Calculated properties

According to r2SCAN, Cs5SiBiAs2 (P21/m) has a density of 4.46 g/cm^3, an E_compound − E_competing phases of 18 meV/atom and a cohesion energy of 2.33 eV/atom.

At the r2SCAN level, RhVO4 (I41md) shows a density of 5.96 g/cm^3, an E_compound − E_competing phases of 22 meV/atom and a cohesion energy of 5.40 eV/atom.

According to PBEsol, LiCu2As (F-43m) has a density of 6.84 g/cm^3, an E_compound − E_competing phases of 151 meV/atom and a N(E_F) of 0.27 per eV per atom.

At the r2SCAN level, Sr2Hg (Pnma) shows a density of 5.42 g/cm^3, an E_compound − E_competing phases of 18 meV/atom, a cohesion energy of 1.75 eV/atom and a N(E_F) of 0.97 per eV per atom.

At the r2SCAN level, rhombohedral PbNb2O6 (R3m) shows a density of 6.55 g/cm^3, an E_compound − E_competing phases of 7 meV/atom and a cohesion energy of 6.24 eV/atom. Experiment gives PbNb2O6 (R3m) a density of 6.48 g/cm³ (changbaiite).

According to r2SCAN+D4, Nb3TeI7 (P63mc) has a density of 5.95 g/cm^3 and an E_compound − E_competing phases of -41 meV/atom.

According to r2SCAN, LaSeS (Pnma) has a density of 5.62 g/cm^3, an E_compound − E_competing phases of 9 meV/atom and a cohesion energy of 5.23 eV/atom.

At the r2SCAN level, Tc2Ru3C (P-6m2) shows a density of 11.38 g/cm^3, an E_compound − E_competing phases of 59 meV/atom, a cohesion energy of 6.51 eV/atom and a N(E_F) of 0.59 per eV per atom.